Simulation summary

Compound  Space group  Case  Method  Surface energy σ [J m⁻²]
Y$_{3}$Ir$_{2}$PdIn$_{2}$Sn  Amm2  (010) facet, top layer half a layer of YPdSn, then In  r2SCAN  1.35